compound & symmetry & method & theoretical band gap Eg [eV] \\
\hline
Ca2RuN3 & Cmce & r²SCAN & 0.00 \\